First-principles data

Compound, Symmetry, Method, Remark, Result, observed
tetragonal Cu2HgSiTe4, P-42m, r2SCAN+rVV10, with most of the surface rearranged, mean surface energy of the equilibrium shape 0.45 J/m²; share of the equilibrium shape on its main form of face 32 %; flatness of the equilibrium shape 1.211; elongation of the equilibrium shape 1; sphericity of the equilibrium shape 0.95; formation energy of a 5 nm particle 0.010 eV per atom, -
rhombohedral Fe8Ni, R-3, r²SCAN, -, mean surface energy of the equilibrium shape 2.555 J/m²; flatness of the equilibrium shape 1; elongation of the equilibrium shape 1.01; sphericity of the equilibrium shape 0.97; formation energy of a 5 nm particle 0.191 eV per atom, -
cubic Hf3InN, Pm-3m, r²SCAN, -, mean surface energy of the equilibrium shape 1.53 J/m²; share of the equilibrium shape on its main form of face 47 %; flatness of the equilibrium shape 1; elongation of the equilibrium shape 1; sphericity of the equilibrium shape 0.94; formation energy of a 5 nm particle -0.582 eV per atom, -
orthorhombic Mn(BF4)F, Pnma, r2SCAN+U, -, mean surface energy of the equilibrium shape 0.26 J/m²; share of the equilibrium shape on its main form of face 54 %; flatness of the equilibrium shape 1.18; elongation of the equilibrium shape 1.39; sphericity of the equilibrium shape 0.867; formation energy of a 5 nm particle -2.998 eV per atom, -
Zr3PbC2 MAX phase, -, r²SCAN, -, mean surface energy of the equilibrium shape 1.77 J/m²; share of the equilibrium shape on its main form of face 38 %; flatness of the equilibrium shape 1.03; elongation of the equilibrium shape 1; sphericity of the equilibrium shape 0.93; formation energy of a 5 nm particle -0.656 eV per atom, -
Ta2CrB2, P4/mbm, PBEsol, -, mean surface energy of the equilibrium shape 3.83 J/m²; share of the equilibrium shape on its main form of face 43 %; flatness of the equilibrium shape 1; elongation of the equilibrium shape 1; sphericity of the equilibrium shape 0.96; formation energy of a 5 nm particle -0.417 eV per atom, -
tetragonal La2Ni2Cd, P4/mbm, r2SCAN+rVV10, -, mean surface energy of the equilibrium shape 1.13 J/m²; share of the equilibrium shape on its main form of face 42 %; flatness of the equilibrium shape 1.015; elongation of the equilibrium shape 1; sphericity of the equilibrium shape 0.95; formation energy of a 5 nm particle -0.125 eV per atom, -
Ni5Si2, Cccm, r²SCAN, -, mean surface energy of the equilibrium shape 2.02 J/m²; share of the equilibrium shape on its main form of face 30 %; flatness of the equilibrium shape 1; elongation of the equilibrium shape 1.01; sphericity of the equilibrium shape 0.95; formation energy of a 5 nm particle -0.259 eV per atom, -
tetragonal Ag2CuSbSe4, I-4, r2SCAN+rVV10, -, mean surface energy of the equilibrium shape 0.42 J/m²; share of the equilibrium shape on its main form of face 55 %; flatness of the equilibrium shape 1; elongation of the equilibrium shape 1.11; sphericity of the equilibrium shape 0.952; formation energy of a 5 nm particle -0.071 eV per atom, -
rhombohedral ordered Hf0.5Zr1.5N, R-3m, r2SCAN+rVV10, -, mean surface energy of the equilibrium shape 1.91 J/m²; flatness of the equilibrium shape 1; elongation of the equilibrium shape 1.02; formation energy of a 5 nm particle -1.072 eV per atom, -
Nb, Im-3m, r2SCAN+rVV10, -, mean surface energy of the equilibrium shape 2.597 J/m²; share of the equilibrium shape on its main form of face 51 %; flatness of the equilibrium shape 1; elongation of the equilibrium shape 1; sphericity of the equilibrium shape 0.97; formation energy of a 5 nm particle 0.359 eV per atom, "mean surface energy 2.1 J/m² (high temperature, printed temperature unit doubtful)"
monoclinic Hf2Zr2C3, C2/c, r²SCAN, -, mean surface energy of the equilibrium shape 2.03 J/m²; share of the equilibrium shape on its main form of face 54.9 %; flatness of the equilibrium shape 1.01; elongation of the equilibrium shape 1.04; sphericity of the equilibrium shape 0.85; formation energy of a 5 nm particle -0.703 eV per atom, -